When a (111)-oriented surface of Fe (No. 225) (11.8 Å thick layer) is calculated with DFT (r2SCAN), the N(E) within ~0.2 eV of E<sub>F</sub> is 0.910 states/eV per atom, the spin polarization near the Fermi level is -69.46 % and the largest local spin magnetic moment μ<sub>spin</sub> is 3.057 Bohr magnetons.
When a two-dimensional structure of CeH2P2O6 (P-3m1, #164) (N = 2 layers) is calculated with rVV10, the ionisation energy is 6.72 eV.
When a neutral C vacancy (site 2 of 3) in Hf4VC5 (R-3m) (30-atom cell) is calculated with DFT (r2SCAN), the mean radial displacement of the defect's first coordination shell (positive outward) is 0.181 Å and the displacement d<sub>max</sub> of the most displaced host atom is 0.278 Å.
When an In atom occupying a Mg lattice site in antiperovskite Co<sub>3</sub>MgC (dopant: In, 25%) is calculated with PBEsol+DMFT, the largest paramagnetic-state d-shell local moment at long times is 0.365 Bohr magnetons and the max. instantaneous d moment is 1.444 Bohr magnetons.
We ran DFT-PBEsol on a (010)-oriented surface of NiPdCa<sub>3</sub> (No. 11) (8.3 Å thick layer) and found that its surface energy is 0.87 J/m².
We ran DFT (r2SCAN) on a (101)-oriented surface of SnGaPt<sub>4</sub> (No. 123) (3.4 Å thick layer) and found that its ⟨d<sub>NN</sub>⟩ is 2.524 Å, its film thickness t from the outermost nuclear positions is 2.616 Å and its smallest interatomic separation is 2.410 Å.
We ran DFT-PBEsol on CuBaO<sub>4</sub> (No. 2) and found that its θ<sub>D</sub> from the mean sound velocity is 265.5 K.
When Ag<sub>3</sub>Au<sub>2</sub>Pd<sub>2</sub> (No. 12) is calculated with DFT (LDA), the N(E) within ~0.2 eV of E<sub>F</sub> is 0.317 states/eV per atom.
When a neutral Sb vacancy defect in InSbGeTe<sub>4</sub> (No. 160) (calculated in a cell of 28 atoms) is calculated with N12-SX, the calculated width of the largest electronic gap close to E<sub>F</sub> is 0.465 eV and the calculated highest occupied to lowest unoccupied eigenvalue gap is 0.000 eV.
We ran DFT (r2SCAN) on the (100) surface of Pb2CdS3 (Imm2) (8.4 Å film) and found that its ⟨d<sub>NN</sub>⟩ is 2.660 Å, its film thickness t from the outermost nuclear positions is 6.995 Å and its smallest interatomic separation is 2.501 Å.
When a (100)-oriented surface of AuPtRhTi (No. 119) (11.9 Å thick layer) is calculated with vdW-DF3-opt1, the N(E) within ~0.2 eV of E<sub>F</sub> is 0.679 states/eV per atom.
We ran DFT (LDA) on an Ir atom occupying a Ge lattice site in half-Heusler PtTiGe (No. 216) (1/8 substitution) (remark: doubtful: it includes the strain energy of another functional's geometry) and found that its substitution energy E<sub>sub</sub> is 3.59 eV.
We ran DFT-PBEsol on a (110) film of Y3Au2Zn (about 13 Å thick, with Li for the outermost Au) and found that its WF is 3.51 eV.
We ran DFT (LDA) on the (101) surface of Y2CoAl4Ge2 (I4/mmm) (8.0 Å film) and found that its WF is 4.06 eV.
We ran r²SCAN+SOC on MoV<sub>2</sub>Nb<sub>8</sub> (No. 12) and found that its N(E) within ~0.4 eV of E<sub>F</sub> is 1.249 states/eV per atom.
When Sn<sub>3</sub>Zn<sub>3</sub>Ta<sub>2</sub>ZrMg<sub>3</sub> (No. 2) is calculated with PET-MAD-S 1.6 (machine-learned potential), the volume per atom is 18.8 Å^3/atom.